With LAK on r2SCAN geometries, we obtain for an In atom (neighbours O at 2.09, 2.15, 2.18, 2.20, 2.25 and 2.26 Å; nearest metal Ga at 2.79 Å; 4.91 Å from the defect) at an O vacancy with one H 2.4 Å away (charge 0; as H on metal; the missing O was bonded to 2 In and 1 Zn; the metals nearest to the vacant site are In at 1.9 Å, In at 2.3 Å, Zn at 2.4 Å, In at 3.2 Å and Zn at 3.3 Å) in low-density a-InGaZnO$_4$ model with ρ = 5.53 g·cm⁻³ (remark: a learned potential made the glass; this form is never the stable one in HSE06) a net s spin on the atom (in its PAW sphere) of 0.002 electrons, a net p spin on the atom (in its PAW sphere) of 0.000 electrons and a net d spin on the atom (in its PAW sphere) of 0.001 electrons.